Simulation summary

TiIr2 [Pnma] was studied in LDA (remark: doubtful: it includes the strain energy of another functional's geometry), where its formation enthalpy equals -0.76 eV atom⁻¹. Within LDA, Ba2ScPd4Sb3 [P-4m2] (remark: doubtful: it includes the strain energy of another functional's geometry) is found to have a formation enthalpy of -0.87 eV atom⁻¹. Within r²SCAN+SOC, a neutral copper vacancy in La2Cu3Al [P63/mmc] (36-atom cell) is found to have an electronic density of states near the Fermi level (within about 0.4 eV) of 0.496 states/eV per atom. anti-ThCr2Si2-type La2BiO2 was studied in HSE06, where its electronic density of states near the Fermi level (within about 0.4 eV) equals 0.136 states/eV per atom. Within PET-MAD-S 1.6 (machine-learned potential), BSi2As [I-42d] is found to have a Hill-averaged shear modulus GH of 76.38 GPa, a Young's modulus (Voigt–Reuss–Hill average) of 185.0 GPa, a c11 of 180.8 GPa, a c12 of 65.89 GPa, a c13 of 71.02 GPa and a c33 of 182.4 GPa. Within r²SCAN+D3(BJ), a (010)-oriented surface of Ga3Al2NP4 [Cm] (7.5 Å film) (remark: doubtful: it includes the strain energy of another functional's geometry) is found to have a surface energy γ of 1.03 J/m^2. CoAu5In4 [Cm] was studied in PBEsol, where its cell volume per atom equals 19.6 Å³ per atom. Within r²SCAN, In3GaAl3N7 [Cm] (remark: doubtful) is found to have a directional harmonic mean hole mass ⟨1/mh*⟩⁻¹ of 0.857 m0. A neutral vanadium vacancy in SrAlVO5 [C2/c] (32-atom cell, from the pure elements) was studied in GAM (remark: doubtful: it includes the strain energy of another functional's geometry), where its formation enthalpy equals 10.95 eV. Within HSE06, aluminum at the zinc position (next to 3 S and 1 Se) in Zn4S2SeTe [Pm] (under -2.4% of biaxial strain in the (001) plane ({10-10} on the underlying hexagonal axes), 25% Al) is found to have a theoretical largest gap near EF of 0.585 eV and a theoretical energy of the lowest unoccupied state relative to the highest occupied state of 0.000 eV. Within MACE-MPA-0 (machine-learned potential), neutral antisite iridium on the manganese sublattice in TiMnIrSn [F-43m] (32-atom cell, from the pure elements) is found to have a formation enthalpy of -0.30 eV. A (100)-oriented surface of Pt2Au3Ag2 [C2/m] (9.5 Å film) was studied in optB88-vdW, where its WF equals 5.56 eV. A sheet of WMoS3Se was studied in r²SCAN (remark: doubtful), where its EA equals 4.29 eV. Within PBEsol, palladium at the copper position (next to 5 In and 9 Ni) in Ni5Cu3In4 [P3m1] (1 in 9) is found to have a substitutional energy of -0.60 eV. Within LAK, tin at the platinum position in fluorite-type PtIn2 (1 in 8) (remark: doubtful: it includes the strain energy of another functional's geometry) is found to have a substitutional energy of 2.07 eV. Sr2Mo3WS12 [C2] was studied in PBEsol (remark: doubtful), where its directional harmonic mean hole mass ⟨1/mh*⟩⁻¹ equals 1.157 m0. Within r²SCAN, neutral antisite gallium on the antimony sublattice (site 6 of 6) in Ga2Al2AsSb3 [Cm] (48-atom cell, from the pure elements) is found to have a formation enthalpy of 2.08 eV. LiNi2IO6 [R3] was studied in r²SCAN, where its maximum local spin moment equals 1.575 μB. Neutral boron at an interstitial site in YCuSi [Pmmm] (24-atom cell) was studied in PBEsol, where its maximum displacement of a host atom from its unrelaxed position equals 0.371 Å. A neutral indium vacancy (site 8 of 8) in In8P3As4Sb [R3m] (48-atom cell) was studied in r²SCAN+rVV10 (remark: doubtful: the moment doesn't fit the electron count, so bands are partly filled on this k-mesh), where its M_tot per cell equals 1.961 μB and its maximum local spin moment equals 0.514 μB. Within LDA, a (110)-oriented surface of Ba5Sr4Mg [P4/mmm] (12.3 Å film) (remark: doubtful: it includes the strain energy of another functional's geometry) is found to have a surface energy γ of 0.38 J/m^2. Within PBEsol, ScBi3S6 [R-3] is found to have a Hill-averaged shear modulus GH of 15.04 GPa, a Young's modulus (Voigt–Reuss–Hill average) of 41.58 GPa, a c11 of 78.92 GPa and a c12 of 39.79 GPa. Within r²SCAN0, In4Ga2As3Sb3 [P3m1] (remark: doubtful) is found to have a theoretical largest gap near EF of 0.419 eV and a theoretical energy of the lowest unoccupied state relative to the highest occupied state of 0.419 eV. Manganese at the platinum position in pyrite platinum dinitride (1 in 16) was studied in r²SCAN, where its M_tot per cell equals 3 μB and its maximum local spin moment equals 3.049 μB.